Calculated properties

cubic Ga4SrBa [F-43m, #216]
functional: MACE-MPA-0 (machine-learned potential)
remark: without LO-TO splitting
ω_max(Γ): 127 cm^-1

Mg2Cd3Te5 [I-4m2], +1.6% uniaxial strain along [100]
functional: r²SCAN
remark: without LO-TO splitting
ω_max(Γ): 274 cm^-1